DFT results

## CaNiRhSi2 (I-4m2)
r2SCAN results
mean atomic volume: 15.8 Å^3/atom

## Cu9(PO4)8 (P-1)
r2SCAN results
mean atomic volume: 11.9 Å^3/atom

## Ta2V4Au3C3 (C2/c)
r2SCAN results
total DOS at the Fermi energy calculated with SOC: 0.67 per eV per atom

## Zr3Ru2Pt (P4/mmm)
r2SCAN results
λ_dip (reflectance): 410 nm
minimum reflectance of the dip: 43 %

## CaMg₄In₅ (P4/mmm, No. 123)
r2SCAN results
electric field gradient (EFG) Vzz at calcium nuclei: -0.69 ×10²¹ V/m²
calcium electric field gradient (EFG) asymmetry parameter: 0.00
magnitude of CQ(Ca): 0.678 MHz
position of the highest-frequency peak in the calcium NQR spectrum: 0.145 MHz

## HoPSeS3 (P-1)
r2SCAN+rVV10 results
remark: 4f levels left out
distance to the convex hull: 7 meV atom⁻¹
ρ_calc: 4.23 g/cc

## wurtzite LiBr (P6₃mc, No. 186)
r2SCAN results
∂Eg/∂p: 139 meV/GPa
computed volume deformation potential of the band gap aV: -2.93 eV
computed hydrostatic deformation potential of the lowest direct gap (dE/d ln V): -2.93 eV
bulk modulus: 21.0 GPa
measured: LiBr (NaCl structure, Fm-3m): bulk modulus = 24.27 GPa (Murnaghan fit to 45 kbar, piston displacement compression)

## Ti₄CoSb₂ (I4/mcm, No. 140)
r2SCAN results
C11: 175 GPa
C12: 40.9 GPa
C13: 54.3 GPa
C33: 214 GPa
C44: 58.7 GPa
C66: 66.8 GPa